Computed values

crystal & symmetry & functional & remark & energy relative to the P4/mmm structure [meV/atom] \\
\hline
Ba2FeNbO6 & Fm-3m & LDA & doubtful: it includes the strain energy of another functional's geometry & -1.82 \\
monoclinic Pb2STe & #12 & LDA & - & -60.14 \\
cubic ThPb & #221 & WC & doubtful: it includes the strain energy of another functional's geometry & 101.6 \\
AuCu2Al & F-43m & LDA & doubtful: it includes the strain energy of another functional's geometry & 10.29 \\
monoclinic Sc5In3 & #12 & r²SCAN & doubtful: it includes the strain energy of another functional's geometry & -51.87 \\
rhombohedral FeAu & #166 & rSCAN & doubtful: it includes the strain energy of another functional's geometry & 108.7 \\
monoclinic Ag7Cu & #12 & vdW-DF-cx & doubtful: it includes the strain energy of another functional's geometry & 11.76 \\
cubic Ba2SnTiO6 & #225 & rigid-ion Morse (force field) & - & -2.90 \\
cubic FePt & #221 & LDA & not the ground state; doubtful: it includes the strain energy of another functional's geometry & 214.0 \\
cubic Pb2HfNbO6 & #225 & r²SCAN+rVV10 & doubtful: it includes the strain energy of another functional's geometry & 5.84 \\
hexagonal Pd5Cu3 & #193 & EAM (force field) & - & 122.6 \\
cubic Au2CoSn & #216 & r²SCAN & doubtful & -75.69 \\